Calculated properties

With r2SCAN meta-GGA, we obtain for Bi3ScO7 [C2221] a D(EF) of 0.066 per eV per atom.
With r2SCAN meta-GGA, we obtain for Pd₄AuSb [C2/m, No. 12] a D(EF) of 0.41 per eV per atom.
With r2SCAN meta-GGA, we obtain for Y2Zn5Al3 [P-4m2] a D(EF) of 0.32 per eV per atom.
Calculations on La₂IrPt₃Ge₄ [P-4m2, No. 115] with r2SCAN meta-GGA yield a D(EF) of 0.58 per eV per atom.